Simulation summary

We ran PBEsol on Hg1 Pb5 Se3 Te3 (#156) (remark: doubtful) and found that its CBM effective mass is 0.20 m0. When Ga6 In1 P7 (#119) (biaxially strained by -1% in the (110) plane) is calculated with PBEsol, the CBM effective mass is 0.32 m0. We ran WC on Hg1 Pb5 S3 Te3 (#156) (remark: doubtful: the gap is so narrow that the bands may be inverted) and found that its CBM effective mass is 0.26 m0. We ran r2SCAN on open-framework Si (Si24) (ε_[001] = -0.8%, uniaxial) and found that its CBM effective mass is 0.28 m0. When unstrained Si (phase not stated) is measured, the electron mass is 0.19 m_e (smallest effective mass). We ran PBEsol on Cs1 O4 P1 Rb2 (#121) and found that its CBM effective mass is 0.44 m0. When MgMoN2 (P63/mmc) (-1.5% biaxial strain in the (0001) plane) is calculated with LDA, the CBM effective mass is 0.67 m0. When ScAl4N5 (Imm2) is calculated with PBEsol, the CBM effective mass is 0.51 m0. We ran PBEsol on Al1 B1 Cu2 Se4 (#82) and found that its CBM effective mass is 0.13 m0.